Ir2CrGe (space group I4/mmm) / r²SCAN / mean interband ε2 from 800 to 2500 nm 24
ZrRhPtCu (space group Pmmm) / r²SCAN / mean interband ε2 from 800 to 2500 nm 16
HfPt9Ga2 (space group P4/mmm) / r²SCAN / mean interband ε2 from 800 to 2500 nm 26
Ce2NiO2Se2 (space group P-4m2) / r²SCAN / mean interband ε2 from 800 to 2500 nm 13
Zr5FePt2 (space group Pbam) / r²SCAN / mean interband ε2 from 800 to 2500 nm 39
Ta2Ni9Ga (space group P4/mmm) / r²SCAN / mean interband ε2 from 800 to 2500 nm 40
D03 PrMg3 / r²SCAN / mean interband ε2 from 800 to 2500 nm 20
CoIrAl2 (space group P4/mmm) / r²SCAN / mean interband ε2 from 800 to 2500 nm 25